Computed values

Compound  Symmetry  Case  Functional  Remark  Result
MgReN3  Cc, #9  -  HSE  -  calculated energy band gap 2.89 eV
V2TcCo3Si2  Pn-3m, #224  temperature: 300  Boltzmann equation in r2SCAN  without scattering by electrons or spins; metallic, and in good metals electrons carry most of the heat; the lattice part leaves out scattering by electrons, so may be too high  average κ_L at 300 K (BTE, r2SCAN) 17.67 W m-1 K-1; lowest directional κ_L at 300 K (r2SCAN, phonon BTE) 17.67 W m-1 K-1; κ_ph anisotropy ratio (max/min, 300 K, r2SCAN-BTE) 1.00
Ca2Sb2O7  P3_121, #152  -  r²SCAN  -  E_f -2.35 eV/atom
NaCrP2S6(10-1) surface  P2_1/c, #14  -  r²SCAN  -  E_surf 0.08 J/m²
FeNi2Bi  Pmna, #53  -  r2SCAN+rVV10  -  maximum magnetic moment on an individual atom 3.13 μ_B; magnetization 0.70 T; energy by which FM order is favored over the best competing order 20 meV per magnetic atom
CaLaFeO4  P4/nmm, #129  -  r2SCAN+U  -  compression modulus 150 GPa
CuMn4GaSe8  F-43m, #216  -  r²SCAN  -  compression modulus 70 GPa
AlCr7O12  R-3, #148  -  r2SCAN+U  -  G 124 GPa; E 317 GPa
Li2B3O2N2F  Cmc2_1, #36  -  r²SCAN  -  volume 6.7 Å3/atom
Mn2SiO6  P4_2/mnm, #136  -  r2SCAN+U  -  E_f -2.21 eV/atom
FeMoO3  R-3, #148  -  r2SCAN+U  -  net magnetic moment per magnetic atom with unconstrained spin directions 0.00 μ_B
AgSbTe3  C2/m, #12  -  HSE06+D3  -  volume 27.6 Å3/atom
Ca3O2  Fddd, #70  -  r²SCAN  -  calculated lowest direct bandgap 0.22 eV
K2NbSe3  P63/mcm  -  r²SCAN  -  largest transfer integral within the frontier d-band manifold 0.215 eV; frontier d-level spread 0.12 eV; frontier d-electron bandwidth W 1.23 eV; effective lattice dimensionality set by the strong intersite hopping amplitudes 2
In3SbS4  Pnma, #62  -  r2SCAN+rVV10  -  calculated lowest direct bandgap 1.15 eV
HfSbPS6  P-1, #2  -  r2SCAN+rVV10  -  E_f -0.75 eV/atom
HfFe  Cmcm, #63  -  r²SCAN  -  maximum magnetic moment on an individual atom 2.35 μ_B; magnetization 0.00 T; absolute DOS spin polarization at E_F 0.00 %; energy by which FM order is favored over the best competing order -30 meV per magnetic atom
Ce2Co3Al  R-3m, #166  -  r²SCAN  -  calculated energy band gap 0.00 eV
Mo2O5  Cccm  -  r2SCAN+U  -  maximum magnetic moment on an individual atom 1.51 μ_B; magnetization 0.00 T; energy by which FM order is favored over the best competing order -1 meV per magnetic atom
FeRh3Al4(111) surface  Im-3m, #229  -  r²SCAN  -  E_surf 2.38 J/m²
YBiHfO5  P2_1/c, #14  -  r2SCAN+rVV10  -  E_f -3.08 eV/atom
CuBS2  C222, #21  -  r²SCAN  -  net magnetization 0.00 Bohr magnetons per atom
Ni2O(SeO4)  I41/amd  -  r2SCAN+U  -  mass per unit volume 4.85 g/cm3
GaOsO4  Cmmm, #65  -  HSE  -  calculated energy band gap 0.67 eV